First-principles data

When monoclinic Ga4As3Sb [Pm, monoclinic] is calculated with GGA-PBEsol, the calculated E_gap is 0.00 eV. Measurements on GaAs0.75Sb0.25 (alloy, F-43m) find a band gap of 1.08 eV (film, 300 K, photoemission).

We ran HSE on a (11-20)-oriented rhombohedral MgNi4P2 surface [R-3m, rhombohedral] (3.8 Å thick) (remark: doubtful: it includes the strain energy of another functional's geometry) and found that its γ_surf is 1.35 J/m^2.